| Crystal | Space group | System | Method | Remark | Result |
|---|---|---|---|---|---|
| C-type Y2O3 | - | Hf(Y)–Ge(Y) | HSE06 | - | Eb (Fermi level at the host's own trapped hole's level, > 0 is attractive) -0.08 eV; Eb (Fermi energy at mid-gap, > 0 is attractive) -0.08 eV; Eb (neutral pair from neutral constituents, > 0 is attractive) 2.71 eV |
| cubic Cu2O | No. 224 | Mg(Cu)–Cl(O) | r2SCAN | Cl_O–Mg_Cu(0) can rearrange into a lower defect; Cl_O–Mg_Cu can rearrange into a lower defect; the host may rearrange around Cl_O(-1) | Eb ((Cl(O)–Mg(Cu))⁰ formed from Cl(O)⁻ + Mg(Cu)⁺, > 0 is attractive) 0.94 eV |